Computed values

At the r²SCAN+rVV10 level, Co5Al2Te3 (P-3m1, trigonal) shows a ΔEf of -0.24 eV per atom.
At the DFT-r2SCAN level, Hf4FeSi (P4/mcc, tetragonal) shows a ΔEf of -0.38 eV per atom.
At the r²SCAN+rVV10 level, Al3Si4Sb3 (P1, triclinic) shows a ΔEf of -0.10 eV per atom.
At the DFT-r2SCAN level, BaRh2Ge2As4 (P21/c, monoclinic) (no spin) shows a ΔEf of -0.51 eV per atom.
According to r²SCAN+rVV10, CuSn3As5 (P63/mmc, hexagonal) has a ΔEf of 0.12 eV per atom.
According to SCAN, antifluorite disodium selenide has a ΔEf of -1.25 eV per atom. In the lab, Na2Se (Fm-3m) shows a formation enthalpy of -341.4 kJ/mol (298 K).
At the DFT-r2SCAN level, BaTi2PdAs4 (Pbcm, orthorhombic) shows a ΔEf of -0.93 eV per atom.
According to DFT-r2SCAN, Ti2FeRu (Fm-3m, cubic) has a ΔEf of -0.51 eV per atom.
At the r²SCAN+U level, NiSc2O4 (Cmc21, orthorhombic) shows a ΔEf of -3.09 eV per atom.
At the r²SCAN+rVV10 level, AuSb4P5 (P-3m1) shows a ΔEf of 0.22 eV per atom.
According to r²SCAN+rVV10, Cu3SF (P1, triclinic) has a ΔEf of -0.63 eV per atom.
At the r²SCAN+U level, AgMnF6 (P-1, triclinic) shows a ΔEf of -2.08 eV per atom.
At the DFT-r2SCAN level, HfTaFe6 (P-6m2) shows a ΔEf of -0.06 eV per atom.
According to DFT-r2SCAN, NdZr3Ta2 (Cmcm, orthorhombic) has a ΔEf of 0.07 eV per atom.
According to DFT-r2SCAN, La2MnCo17Ge4Si4 (Fmmm) has a ΔEf of -0.29 eV per atom.
At the r²SCAN+U level, CuCrTiO4 (P4122, tetragonal) shows a ΔEf of -2.33 eV per atom.
At the DFT-r2SCAN level, arsenious oxide (I213, cubic) shows a ΔEf of -1.16 eV per atom. As measured, As4O6 (monoclinic, P21/c) has a formation enthalpy of -313 kcal/mol (298 K).
According to DFT-PBEsol, MoMnGe (Pnma, orthorhombic) has a ΔEf of -0.09 eV per atom.
According to r²SCAN+rVV10, Ti4Te5 (I4/mmm, tetragonal) has a ΔEf of -0.65 eV per atom.
According to r²SCAN+U, CoPdZrO6 (P-1) has a ΔEf of -1.71 eV per atom.
According to DFT-r2SCAN, FeAgAl2 (P4/nmm, tetragonal) has a ΔEf of -0.18 eV per atom.
According to r²SCAN+rVV10, Y2C3Sb (P21/c, monoclinic) has a ΔEf of -0.59 eV per atom.
At the DFT-r2SCAN level, K2AlSiB6 (R3m, rhombohedral) shows a ΔEf of 0.06 eV per atom.
According to r²SCAN+rVV10, CuMgNiCoSe4 (P63/mmc, hexagonal) has a ΔEf of -0.53 eV per atom.